Calculated properties

We ran r2SCAN+rVV10 with HSE06 band edges on P63/mmc Ti2GaC(0001) on P41212 MgAs4(100) (remark: this method failed a lab check: a barrier's change between two metals on one substrate) and found that its n-type Schottky barrier is 0.807 eV and its p-type Schottky barrier is 0.596 eV.
When a Na/CdZnTe2(110) Schottky contact is calculated with r2SCAN with HSE06 band edges (remark: this method failed a lab check: a barrier's change between two contacts on one III–V crystal; this method failed a lab check: a barrier's change between two nitrides or other such compounds on Si or Ge), the n-type Schottky barrier is 0.419 eV and the p-type Schottky barrier is 1.06 eV.
We ran r2SCAN+rVV10 with HSE06 band edges on a Cr(110) coating on thortveitite-structured Y2Si2O7(110) and found that its n-type Schottky barrier is 1.92 eV.
We ran r2SCAN+rVV10 with HSE06 band edges on single-layer GaTe on a Pt(100) electrode (remark: this method failed a lab check: a barrier's change between two contacts, against spectra) and found that its n-type Schottky barrier is 0.950 eV and its p-type Schottky barrier is 1.17 eV.
We ran r2SCAN+rVV10 with HSE06 band edges on rock-salt InTe(110) on a hexagonal BaAgP(10-12) substrate, fit 4 (remark: this method failed a lab check: a barrier's change between two metals on one substrate) and found that its n-type Schottky barrier is 0.698 eV and its p-type Schottky barrier is 0.0366 eV.
We ran r2SCAN+rVV10 with HSE06 band edges on fcc Pt(110) on a monoclinic ZnV2O6(001) substrate (remark: this method failed a lab check: a barrier's change between two metals on one substrate) and found that its n-type Schottky barrier is 1.03 eV and its p-type Schottky barrier is 2.56 eV.
When trigonal Ta2C(01-11) on a monoclinic Y2Si2O7(110) substrate is calculated with r2SCAN+rVV10 with HSE06 band edges (remark: this method failed a lab check: a barrier's change between two metals on one substrate), the n-type Schottky barrier is 1.84 eV and the p-type Schottky barrier is 4.78 eV.
When orthorhombic Nb2B3(010) on a rhombohedral BaSiF6(10-10) substrate is calculated with r2SCAN+rVV10 with HSE06 band edges (remark: this method failed a lab check: a barrier's change between two metals on one substrate), the n-type Schottky barrier is 2.93 eV and the p-type Schottky barrier is 7.38 eV.
We ran r2SCAN+rVV10 with HSE06 band edges on fcc Pt(100) on a TiO2(112) (I41/amd) substrate (remark: this method failed a lab check: a barrier's change between two metals on one substrate) and found that its n-type Schottky barrier is 0.872 eV and its p-type Schottky barrier is 2.72 eV. Experimentally, Pt on TiO2 (rutile) has a Schottky barrier for electrons of 0.5 eV (n-type, in air).
We ran r2SCAN+rVV10 with HSE06 band edges on P4/mcc TaTe4(100) on P-4m2 InGaSb2(100) [zincblende (110)] (remark: this method failed a lab check: a barrier's change between two metals on one substrate) and found that its n-type Schottky barrier is 0.329 eV and its p-type Schottky barrier is -0.216 eV.
We ran r2SCAN+rVV10 with HSE06 band edges on cubic ZrRu(110) on a tetragonal Zr3GeO8(101) substrate, fit 2 (remark: this method failed a lab check: a barrier's change between two metals on one substrate) and found that its n-type Schottky barrier is 1.22 eV and its p-type Schottky barrier is 4.49 eV.
When orthorhombic NiGe(101) on an antifluorite K2Te(110) substrate is calculated with r2SCAN+rVV10 with HSE06 band edges (remark: this method failed a lab check: a barrier's change between two metals on one substrate), the n-type Schottky barrier is 0.786 eV and the p-type Schottky barrier is 2.00 eV.
We ran r2SCAN+rVV10 with HSE06 band edges on tetragonal CoPt(001) on a monoclinic Ga2O3(100) substrate (remark: this method failed a lab check: a barrier's change between two metals on one substrate) and found that its n-type Schottky barrier is 0.249 eV and its p-type Schottky barrier is 3.92 eV.
When R-3m PdCoO2(0001) on P63/mmc Al5C3N(0001) is calculated with r2SCAN+rVV10 with HSE06 band edges (remark: this method failed a lab check: a barrier's change between two metals on one substrate), the n-type Schottky barrier is 0.703 eV and the p-type Schottky barrier is 1.60 eV.
We ran r2SCAN+rVV10 with HSE06 band edges on hexagonal C(0001) on a wurtzite-derived Zn2PN3(100) substrate (remark: this method failed a lab check: a barrier's change between two metals on one substrate) and found that its n-type Schottky barrier is 2.74 eV and its p-type Schottky barrier is 1.48 eV.
We ran r2SCAN with hybrid band edges on amorphous LaNbO4 on GaN (remark: a learned potential made the glass; this method failed a lab check: barrier for electrons) and found that its electron barrier height is 1.34 eV.